With Boltzmann equation in the hybrid HSE06, we obtain for MgS (magnesium sulphide) (F4̄3m, cubic) (temperature: 300) an orientationally averaged κph at T = 300 K from the BTE with HSE06 force constants of 42.34 W/m·K, a smallest eigenvalue of κ_lat (HSE06, phonon BTE, T = 300 K) of 42.34 W/m·K, a highest-to-lowest directional ratio of lattice thermal conductivity κl at 300 K obtained by solving the BTE with HSE06 of 1.00, a HSE06 mean relative line width of the phonon modes at 300 K from the Peierls-Boltzmann equation of 0.65 % and a κC/(κP + κC) at 300 K (phonon BTE, HSE06) of 0.45 %.

Calculations on Al4GeSiAs4 (R3m) (temperature: 300) with Boltzmann equation in the hybrid HSE06 yield an orientationally averaged κph at T = 300 K from the BTE with HSE06 force constants of 74.60 W/m·K, a smallest eigenvalue of κ_lat (HSE06, phonon BTE, T = 300 K) of 59.08 W/m·K, a highest-to-lowest directional ratio of lattice thermal conductivity κl at 300 K obtained by solving the BTE with HSE06 of 1.39 and a HSE06 mean relative line width of the phonon modes at 300 K from the Peierls-Boltzmann equation of 0.23 %.

Calculations on Li₂Zn₃Ge₃O₄N₄ (P4̄, tetragonal) (temperature: 300) with Boltzmann equation in the hybrid HSE06 yield an orientationally averaged κph at T = 300 K from the BTE with HSE06 force constants of 21.11 W/m·K, a smallest eigenvalue of κ_lat (HSE06, phonon BTE, T = 300 K) of 7.87 W/m·K, a highest-to-lowest directional ratio of lattice thermal conductivity κl at 300 K obtained by solving the BTE with HSE06 of 3.52, a HSE06 mean relative line width of the phonon modes at 300 K from the Peierls-Boltzmann equation of 0.78 % and a κC/(κP + κC) at 300 K (phonon BTE, HSE06) of 1.00 %.

With Boltzmann equation in the hybrid HSE06, we obtain for AgGaGe₂AsP₃ (P1, triclinic) (temperature: 300, grain: 50) an orientationally averaged κph at T = 300 K from the BTE with HSE06 force constants of 14.94 W/m·K, a smallest eigenvalue of κ_lat (HSE06, phonon BTE, T = 300 K) of 13.25 W/m·K, a highest-to-lowest directional ratio of lattice thermal conductivity κl at 300 K obtained by solving the BTE with HSE06 of 1.24, a HSE06 mean relative line width of the phonon modes at 300 K from the Peierls-Boltzmann equation of 0.71 %, a κC/(κP + κC) at 300 K (phonon BTE, HSE06) of 0.37 % and a directionally averaged HSE06 κL at 300 K with 50 nm grains of 4.1 W/m·K.

Calculations on the lithium gallium tin phosphide LiGa₃SnP₄ (R3m, rhombohedral) (temperature: 300) with Boltzmann equation in the hybrid HSE06 yield an orientationally averaged κph at T = 300 K from the BTE with HSE06 force constants of 13.71 W/m·K, a smallest eigenvalue of κ_lat (HSE06, phonon BTE, T = 300 K) of 4.01 W/m·K, a highest-to-lowest directional ratio of lattice thermal conductivity κl at 300 K obtained by solving the BTE with HSE06 of 4.62, a HSE06 mean relative line width of the phonon modes at 300 K from the Peierls-Boltzmann equation of 1.18 % and a κC/(κP + κC) at 300 K (phonon BTE, HSE06) of 2.91 %.

With Boltzmann equation in the hybrid HSE06, we obtain for Dy₃O₄F (R3̄m, rhombohedral) (temperature: 300) an orientationally averaged κph at T = 300 K from the BTE with HSE06 force constants of 2.85 W/m·K, a smallest eigenvalue of κ_lat (HSE06, phonon BTE, T = 300 K) of 2.16 W/m·K, a highest-to-lowest directional ratio of lattice thermal conductivity κl at 300 K obtained by solving the BTE with HSE06 of 1.48, a HSE06 mean relative line width of the phonon modes at 300 K from the Peierls-Boltzmann equation of 4.04 % and a κC/(κP + κC) at 300 K (phonon BTE, HSE06) of 17.44 %.

Calculations on GaAl2N3 (Cmc21) (temperature: 300, grain: 20) with Boltzmann equation in the hybrid HSE06 yield an orientationally averaged κph at T = 300 K from the BTE with HSE06 force constants of 111.21 W/m·K, a smallest eigenvalue of κ_lat (HSE06, phonon BTE, T = 300 K) of 105.14 W/m·K, a highest-to-lowest directional ratio of lattice thermal conductivity κl at 300 K obtained by solving the BTE with HSE06 of 1.14, a HSE06 mean relative line width of the phonon modes at 300 K from the Peierls-Boltzmann equation of 0.28 %, a κC/(κP + κC) at 300 K (phonon BTE, HSE06) of 0.17 % and a directionally averaged HSE06 κL at 300 K with 20 nm grains of 12.0 W/m·K.

With Boltzmann equation in the hybrid HSE06, we obtain for ZnGa2SnN4 (P-42m) (temperature: 300, grain: 20) an orientationally averaged κph at T = 300 K from the BTE with HSE06 force constants of 77.38 W/m·K, a smallest eigenvalue of κ_lat (HSE06, phonon BTE, T = 300 K) of 76.73 W/m·K, a highest-to-lowest directional ratio of lattice thermal conductivity κl at 300 K obtained by solving the BTE with HSE06 of 1.01, a HSE06 mean relative line width of the phonon modes at 300 K from the Peierls-Boltzmann equation of 0.28 %, a κC/(κP + κC) at 300 K (phonon BTE, HSE06) of 0.22 % and a directionally averaged HSE06 κL at 300 K with 20 nm grains of 11.1 W/m·K.

With Boltzmann equation in the hybrid HSE06, we obtain for Mg2SeS (P-4m2) (temperature: 300) an orientationally averaged κph at T = 300 K from the BTE with HSE06 force constants of 20.28 W/m·K, a smallest eigenvalue of κ_lat (HSE06, phonon BTE, T = 300 K) of 17.38 W/m·K, a highest-to-lowest directional ratio of lattice thermal conductivity κl at 300 K obtained by solving the BTE with HSE06 of 1.25, a HSE06 mean relative line width of the phonon modes at 300 K from the Peierls-Boltzmann equation of 0.72 % and a κC/(κP + κC) at 300 K (phonon BTE, HSE06) of 0.40 %.

Calculations on Li₂VO₂F (lithium vanadium oxyfluoride) (P3̄m1, trigonal) (temperature: 300) with Boltzmann equation in the hybrid HSE06 (remark: without scattering by spins) yield an orientationally averaged κph at T = 300 K from the BTE with HSE06 force constants of 6.32 W/m·K, a smallest eigenvalue of κ_lat (HSE06, phonon BTE, T = 300 K) of 3.07 W/m·K and a highest-to-lowest directional ratio of lattice thermal conductivity κl at 300 K obtained by solving the BTE with HSE06 of 2.65.

Calculations on AlGeO₃ (P3̄1m, trigonal) (temperature: 300) with Boltzmann equation in the hybrid HSE06 yield an orientationally averaged κph at T = 300 K from the BTE with HSE06 force constants of 44.95 W/m·K, a smallest eigenvalue of κ_lat (HSE06, phonon BTE, T = 300 K) of 33.78 W/m·K, a highest-to-lowest directional ratio of lattice thermal conductivity κl at 300 K obtained by solving the BTE with HSE06 of 1.50 and a HSE06 mean relative line width of the phonon modes at 300 K from the Peierls-Boltzmann equation of 0.60 %.

Calculations on Be₃V₂O₈ (beryllium orthovanadate) (C2, monoclinic) (temperature: 300) with Boltzmann equation in the hybrid HSE06 yield an orientationally averaged κph at T = 300 K from the BTE with HSE06 force constants of 20.03 W/m·K, a lowest principal lattice thermal conductivity κ_lat at T = 300 K with the HSE06 hybrid functional of 17.9 W/m·K, a highest-to-lowest directional ratio of lattice thermal conductivity κl at 300 K obtained by solving the BTE with HSE06 of 1.22, a HSE06 mean relative line width of the phonon modes at 300 K from the Peierls-Boltzmann equation of 0.75 % and a κC/(κP + κC) at 300 K (phonon BTE, HSE06) of 1.25 %.